Formula	System	Method	Cu-O bond distance to the departing ligand in the reactant complex [angstrom]	Total Mayer-Wiberg bond order to the leaving ligand	Relaxed bond force constant k_relaxed for the bond that dissociates [N/m]	net Bader charge on the leaving group in the reactant [e]	Vertical electronic dissociation energy (unrelaxed fragments) [kJ/mol]
the gas-phase reaction Cu(hfac)(thf) → Cu(hfac) + THF	hfac: hexafluoroacetylacetonato, thf: tetrahydrofuran	PBE0-D3(BJ)	1.915	0.24	132	0.09	132
gas-phase reaction Cu(hfac)2(thf) → Cu(hfac)2 + THF	hfac: hexafluoroacetylacetonato, thf: tetrahydrofuran	PBE0-D3(BJ)	2.302	0.08	33	0.04	69